DFT results

The initial uptake of bis(ethylcyclopentadienyl)ruthenium after the inhibitor butanethiol (100 Pa; a layer with a one-molecule gap in each cell wherever it stays) on wurtzite CoO(0001) with 5.7 bridging OH per nm² (a model of cobalt's native oxide) versus methylated amorphous SiO2 (a model of SiOCH), with 2.8 Si-CH3 and 1.4 OH per nm² (precursor at 10 Pa) was studied in transition-state theory on optB88-vdW//r2SCAN+rVV10 (no better than guessing on published processes) (remark: r2SCAN+rVV10 missed its lab check on sticking probabilities; first steps on ideal surfaces, not a film's selectivity; one patch of a glass that a learned potential made; the limits are for a further step that takes 1 s or no time; the slab may have a lower form; this approach missed its lab check on selectivity; this method nearly closes the oxide's gap; uptake on SiOCH may be too high; uptake on oxidised Co may be too low), where its lower limit of log10 of the uptake rate on oxidised Co over that on SiOCH (150 °C) equals -20.3 and its upper limit of log10 of the uptake rate on oxidised Co over that on SiOCH (150 °C) equals -16.6.